Simulation summary

HSEsol gives a neutral Al vacancy ($\mathrm{V_{Al}}$) (site 4 of 4) in Ga$_{3}$Al$_{4}$P$_{6}$As (space group R3m, No. 160) (42-site supercell) a theoretical largest E$_{g}$ near the Fermi energy of 0.838 eV, a theoretical HOMO-LUMO gap of 0.000 eV, a total magnetic moment per cell of 2.998 μB and a highest spin moment of any atom of 0.313 μB.

evGW0@r2SCAN gives a Bi atom occupying a Sb lattice site ($\mathrm{Bi_{Sb}}$) (next to 6 Se) in Sb$_{2}$Se$_{2}$Te (space group R3m, No. 160) (1 out of 14) a theoretical largest E$_{g}$ near the Fermi energy of 0.537 eV and a theoretical HOMO-LUMO gap of 0.537 eV.

r2SCANh predicts that F substituting for O (next to 1 Zn) in Sr2CoZnO2Se2 (space group Cm) (1 in 8) has a theoretical largest E$_{g}$ near the Fermi energy of 1.655 eV and a theoretical HOMO-LUMO gap of 0.000 eV.

r²SCAN gives neutral antisite K on the Rb sublattice (site 1 of 3) in Ag2 K1 P2 Rb3 (space group Pm) (32-atom cell) a theoretical largest E$_{g}$ near the Fermi energy of 1.464 eV and a theoretical HOMO-LUMO gap of 1.464 eV.

PBE0 predicts that a neutral Zn vacancy (site 2 of 5) in Cd2Zn5S6Te (space group R3m) (42-atom cell) (remark: doubtful: the moment doesn't fit the electron count, so bands are partly filled on this k-mesh) has a theoretical largest E$_{g}$ near the Fermi energy of 1.109 eV, a theoretical HOMO-LUMO gap of 0.000 eV, a total magnetic moment per cell of 1 μB and a highest spin moment of any atom of 0.320 μB.

revM06 gives Cd$_{5}$ZnS$_{2}$Se$_{4}$ (space group Cm, No. 8) a theoretical largest E$_{g}$ near the Fermi energy of 3.362 eV and a theoretical HOMO-LUMO gap of 3.362 eV.

HSE predicts that Al4As3Sb (space group I212121) has a theoretical largest E$_{g}$ near the Fermi energy of 1.924 eV and a theoretical HOMO-LUMO gap of 1.924 eV.

HSE predicts that a neutral F vacancy (next to 2 Ca, 8 F, 1 La and 1 Na) in NaCaLaF6 (space group P3) (27-atom cell) has a theoretical largest E$_{g}$ near the Fermi energy of 6.718 eV, a theoretical HOMO-LUMO gap of 1.476 eV, a total magnetic moment per cell of 1 μB and a highest spin moment of any atom of 0.083 μB.

r²SCAN gives Mg2C3 (space group Pnnm) a theoretical largest E$_{g}$ near the Fermi energy of 1.986 eV and a theoretical HOMO-LUMO gap of 1.986 eV.

HSE predicts that an Al atom occupying a Sn lattice site ($\mathrm{Al_{Sn}}$) in Ba$_{4}$PbSn$_{3}$O$_{12}$ (space group Im$\bar{3}$m, No. 229) (1 out of 6) has a theoretical largest E$_{g}$ near the Fermi energy of 1.710 eV and a theoretical HOMO-LUMO gap of 0.000 eV.

N12-SX predicts that a neutral Se vacancy ($\mathrm{V_{Se}}$) (site 3 of 3) in WMo$_{3}$Se$_{3}$Te$_{5}$ (space group P1, No. 1) (24-site supercell) has a theoretical largest E$_{g}$ near the Fermi energy of 0.756 eV and a theoretical HOMO-LUMO gap of 0.756 eV.

HSE gives an In atom occupying a Cd lattice site ($\mathrm{In_{Cd}}$) (site 5 of 6) in Cd$_{2}$SSe (space group Pmm2, No. 25) (1 out of 16) a theoretical largest E$_{g}$ near the Fermi energy of 1.376 eV and a theoretical HOMO-LUMO gap of 0.000 eV.

HSE predicts that a neutral Zn vacancy ($\mathrm{V_{Zn}}$) (site 5 of 5) in MgZn$_{5}$S$_{5}$Se (space group P3m1, No. 156) (36-site supercell) (remark: doubtful: the moment doesn't fit the electron count, so bands are partly filled on this k-mesh) has a theoretical largest E$_{g}$ near the Fermi energy of 2.495 eV, a theoretical HOMO-LUMO gap of 0.000 eV, a total magnetic moment per cell of 1 μB and a highest spin moment of any atom of 0.396 μB.

r2SCAN+D3(BJ)-ATM predicts that K$_{4}$CdBr$_{6}$ (space group R$\bar{3}$c, No. 167) has a theoretical largest E$_{g}$ near the Fermi energy of 3.892 eV and a theoretical HOMO-LUMO gap of 3.892 eV.

DD-RSH-CAM gives a neutral Te antisite on the Cd site ($\mathrm{Te_{Cd}}$) in CdIn$_{2}$SeTe$_{3}$ (space group P1, No. 1) (35-site supercell) a theoretical largest E$_{g}$ near the Fermi energy of 1.540 eV and a theoretical HOMO-LUMO gap of 1.540 eV.

GGA-PBEsol gives a Te atom occupying a W lattice site ($\mathrm{Te_{W}}$) (site 1 of 2) in tristrontium tungstate (space group R$\bar{3}$, No. 148) (1 out of 4) a theoretical largest E$_{g}$ near the Fermi energy of 3.253 eV and a theoretical HOMO-LUMO gap of 3.253 eV.

HSE gives AgCuCdSiS$_{4}$ (space group I$\bar{4}$, No. 82) a theoretical largest E$_{g}$ near the Fermi energy of 2.124 eV and a theoretical HOMO-LUMO gap of 2.124 eV.

LDA predicts that a neutral Pb vacancy ($\mathrm{V_{Pb}}$) (site 1 of 7) in Pb$_{7}$SSe$_{2}$Te$_{4}$ (space group P1, No. 1) (28-site supercell) has a theoretical largest E$_{g}$ near the Fermi energy of 0.368 eV and a theoretical HOMO-LUMO gap of 0.000 eV.

HSE gives a neutral S vacancy (next to 1 Re and 2 Ta) in a sheet of TaMoReS6 (27-atom cell) a theoretical largest E$_{g}$ near the Fermi energy of 1.525 eV and a theoretical HOMO-LUMO gap of 1.525 eV.

r2SCANh predicts that a Sc atom occupying a Sr lattice site ($\mathrm{Sc_{Sr}}$) in monazite-type strontium selenate (1 out of 4) has a theoretical largest E$_{g}$ near the Fermi energy of 2.200 eV, a theoretical HOMO-LUMO gap of 2.200 eV, a total magnetic moment per cell of 1 μB and a highest spin moment of any atom of 0.361 μB.

HSE predicts that neutral Vac_Ge in AlGeLaO5 (space group C2/c) (48-atom cell) has a theoretical largest E$_{g}$ near the Fermi energy of 5.605 eV and a theoretical HOMO-LUMO gap of 5.605 eV.

HSE gives a P atom occupying a S lattice site ($\mathrm{P_{S}}$) in Ag$_{2}$In$_{2}$STe$_{3}$ (space group C2, No. 5) (1 out of 4) a theoretical largest E$_{g}$ near the Fermi energy of 0.873 eV and a theoretical HOMO-LUMO gap of 0.000 eV.

r2SCAN+D3(BJ) gives LiLuSTe (space group P3m1, No. 156) a theoretical largest E$_{g}$ near the Fermi energy of 2.028 eV and a theoretical HOMO-LUMO gap of 2.028 eV.

HSE predicts that a neutral Se vacancy (site 2 of 2) in a sheet of Zr3Se4Te2 (27-atom cell) has a theoretical largest E$_{g}$ near the Fermi energy of 0.836 eV.